Calculated properties

Formula  System  Theory  Remark  Result
thermal ALD of MoSi2 on Si-terminated tetragonal MoSi2(112) from MoI4, then SiH3CH3  doses: 10 Pa for 2 s then 100 Pa for 10 s, with 5 s purges  a mean-field microkinetic model on optB88-vdW//rev-vdW-DF2 (worse than guessing on published processes)  this model missed its lab check; growth from the precursor alone may be false; saturation is unsure, as dense layers rebuild the surface; no growth of MoSi2, with solid C favoured; that may be false, as this functional puts deposition too far uphill  net Mo atom uptake per ALD cycle at 200 °C 0.031 atoms/nm²; net Si atom uptake per ALD cycle at 200 °C -0.0052 atoms/nm²
thermal ALD of Mo5Si3 on Si-terminated Mo5Si3(110) from MoF5, then SiH4  doses: 10 Pa for 2 s then 100 Pa for 10 s, with 5 s purges  a mean-field microkinetic model on RPBE//rev-vdW-DF2 (worse than guessing on published processes)  this model missed its lab check; growth from the precursor alone may be false; some by-products' volatility is assumed; saturation is unsure, as dense layers rebuild the surface; no growth of Mo5Si3; that may be false, as this functional puts deposition too far uphill  net Mo atom uptake per ALD cycle at 100 °C 0.00 atoms/nm²; net Si atom uptake per ALD cycle at 100 °C 0.00 atoms/nm²; net Mo atom uptake per ALD cycle at 200 °C 0.00 atoms/nm²; net Si atom uptake per ALD cycle at 200 °C 0.00 atoms/nm²
thermal ALD of Mo on Mo(110) from Mo(N(CH3)2)4, then AlH3(N(CH3)3)  doses: 10 Pa for 2 s then 100 Pa for 10 s, with 5 s purges  a mean-field microkinetic model on rev-vdW-DF2 (worse than guessing on published processes)  this model missed its lab check; the model has no sink for the precursor's carbon, so any that stays limits growth; saturation is unsure, as dense layers rebuild the surface; the cycles deposit an excess of the co-reactant's metal, with solid AlN favoured; the co-reactant alone keeps depositing its own metal; not yet steady  net Mo atom uptake per ALD cycle at 300 °C 0.012 atoms/nm²
thermal ALD of Mo2N on Mo/N-terminated β-Mo2N(001) from MoF6, then (CH3)2NNH2  doses: 10 Pa for 2 s then 100 Pa for 10 s, with 5 s purges  a mean-field microkinetic model on optB88-vdW//rev-vdW-DF2 (worse than guessing on published processes)  this model missed its lab check; the model lacks some of a nitride's states, so a lack of growth may be false; no growth of Mo2N, with solid MoF3 favoured; that may be false, as this functional puts deposition too far uphill  net Mo atom uptake per ALD cycle at 100 °C 0.00 atoms/nm²; net N atom uptake per ALD cycle at 100 °C 0.00 atoms/nm²; net Mo atom uptake per ALD cycle at 200 °C 0.00 atoms/nm²; net N atom uptake per ALD cycle at 200 °C 0.00 atoms/nm²; net Mo atom uptake per ALD cycle at 300 °C 0.00 atoms/nm²; net N atom uptake per ALD cycle at 300 °C 0.00 atoms/nm²